{"compound": "NbTaAuSb3", "space_group": "I2_12_12_1", "method": "PET-OMat-S (machine-learned potential)", "volume [Å³ per atom]": 21.3}
{"compound": "Y3Ba7C2", "space_group": "Cmmm", "system": "on the lattice of Ba7Y3O2", "method": "HSE06", "calculated band gap [eV]": 0.00}
{"compound": "Ga7N3As4", "space_group": "R3m", "system": "at 4 GPa", "method": "r2SCAN+D3(BJ)", "density of states within about 0.4 eV of the Fermi level [states/eV per atom]": 0.054}
{"compound": "Zr4Au4AlGa3", "space_group": "P-43m", "system": "+3% uniaxial strain along [001]", "method": "r2SCANh", "calculated band gap [eV]": 1.06}